DFT results

Within DFT-PBEsol, the (001) Ni3Al4 surface (C2/m) (9.0-Å-thick slab) is found to have a surface energy of 1.63 J/m².
Within DFT-PBE, the (11-20) TiSiC2 surface (P3m1) (8.1-Å-thick slab) (remark: doubtful: it includes the strain energy of another functional's geometry) is found to have a surface energy of 1.94 J/m².
the (100) PtAuSn8 surface (C222) (9.7-Å-thick slab) was studied in DFT-r2SCAN (remark: doubtful: it includes the strain energy of another functional's geometry), where its surface energy equals 0.59 J/m².
The (110) surface of MnFeNi2 (P4/mmm) (7.4 Å film) was studied in DFT-PBEsol (remark: doubtful: it includes the strain energy of another functional's geometry), where its surface energy equals 2.69 J/m².
the (100) rutile SnO2 surface (4.8-Å-thick slab) was studied in rigid-ion Morse (force field), where its surface energy equals 2.17 J/m².
Within rev-vdW-DF2, the (001) surface of PdSe2 (Pa-3) (12.5 Å film) (remark: doubtful: it includes the strain energy of another functional's geometry) is found to have a surface energy of 0.49 J/m².
The (010) surface of Ga2AlNP2 (Cm) (5.5 Å film) was studied in PET-MAD-S 1.6 (machine-learned potential), where its surface energy equals 0.98 J/m².
Within PBE+D3(BJ), the (11-20) HgZnBiBr surface (P3m1) (4.7-Å-thick slab) (remark: doubtful: it includes the strain energy of another functional's geometry) is found to have a surface energy of 0.17 J/m².
Within DFT-PBE, the (11-20) ordered LiTa0.5Nb0.5O3 surface (R-3) (10.3-Å-thick slab) (remark: doubtful: it includes the strain energy of another functional's geometry) is found to have a surface energy of 0.88 J/m².
the (10-10) CoAl surface (R-3m) (5.4-Å-thick slab) was studied in PET-OMat-S (machine-learned potential), where its surface energy equals 1.72 J/m².
the (001) theta-Al2O3 surface (5.5-Å-thick slab) was studied in PBE+D3(BJ) (remark: doubtful: it includes the strain energy of another functional's geometry), where its surface energy equals 1.37 J/m². In experiments on Al2O3 (phase not stated), the mean surface energy is 0.905 J/m² (face).
the (0001) corundum-type Lu2S3 surface (12.0-Å-thick slab) was studied in PET-OMat-S (machine-learned potential), where its surface energy equals 0.27 J/m².
the (11-20) hcp Ir surface (P6_3/mmc) (4.1-Å-thick slab) was studied in DFT (LDA) (remark: doubtful: it includes the strain energy of another functional's geometry), where its surface energy equals 3.56 J/m².
the (010) Li2CuO2 surface (Immm) (3.7-Å-thick slab) was studied in MACE-MPA-0 (machine-learned potential), where its surface energy equals 0.66 J/m².
Within DFT-PBEsol, the (111) surface of L12 Fe3Pt (Pm-3m) (4.2 Å film) is found to have a surface energy of 2.26 J/m².
the (11-20) ordered Mg0.5Cd0.5Te surface (P3m1) (9.2-Å-thick slab) was studied in CHGNet 0.3.0 (machine-learned potential), where its surface energy equals 0.14 J/m².
the (10-10) δ′-NbN surface (P6_3/mmc) (5.2-Å-thick slab) was studied in DFT-PBE, where its surface energy equals 2.11 J/m².
Within rev-vdW-DF2, the (110) Sc2AlN3 surface (I4/mmm) (4.4-Å-thick slab) (remark: doubtful: it includes the strain energy of another functional's geometry) is found to have a surface energy of 1.36 J/m².
the (11-20) MgZn2S3 surface (R3m) (3.8-Å-thick slab) was studied in PET-OMat-S+D3(BJ) (machine-learned potential), where its surface energy equals 0.58 J/m².
Within DFT-PBEsol, the (100) ordered Sc0.6In0.4N surface (C2/m) (9.3-Å-thick slab) is found to have a surface energy of 2.91 J/m².
the (110) Cs2YAgF6 surface (Fm-3m) (13.3-Å-thick slab) was studied in r2SCAN+D3(BJ) (remark: doubtful: it includes the strain energy of another functional's geometry), where its surface energy equals 0.41 J/m².
the (110) RhPt surface (P4/mmm) (9.6-Å-thick slab) was studied in PET-OMAD-S (machine-learned potential), where its surface energy equals 2.39 J/m².
Within DFT-PBEsol, the (11-20) ordered Cd0.5Zn0.5S surface (P3m1) (5.9-Å-thick slab) is found to have a surface energy of 0.41 J/m².
the (11-20) ordered Mg0.5Zn0.5Se surface (P3m1) (8.3-Å-thick slab) was studied in PET-OMAD-S (machine-learned potential), where its surface energy equals 0.37 J/m².